Calculated properties

gas-phase dissociation Ti(CH2Ph)Cl3 → TiCl3 + CH2Ph by r2SCAN-D4//ωB97X-D3(BJ) (remark: not checked against measurements) → BDE at 0 K 1.91 eV